Compound, Symmetry, Theory, Theoretical VBM–CBM gap [eV], measured
wurtzite BeO, #186, DD-RSH-CAM, 11.71, band gap 10.6 eV
Al1 Na1 Se2, #140, HSE06, 3.31, -